DFT results

Formula	Space group	Theory	Result
Mn$_2$As	P4/nmm	r2SCAN + spin-orbit coupling	magnetic anisotropy constant K -0.32 MJ/m³; E$_{MAE}$ -0.047 meV per magnetic atom
Y3MnAlS7 (yttrium manganese aluminum sulfide)	P63	r2SCAN + spin-orbit coupling	magnetic anisotropy constant K -0.071 MJ/m³; E$_{MAE}$ -0.11 meV per magnetic atom
ZrMoMn$_4$	F-43m	r2SCAN + spin-orbit coupling	magnetic anisotropy constant K 1.46 MJ/m³
Sc$_5$Mg$_2$Co$_2$Pd	P4/mbm	r2SCAN + spin-orbit coupling	magnetic anisotropy constant K -0.13 MJ/m³; E$_{MAE}$ -0.081 meV per magnetic atom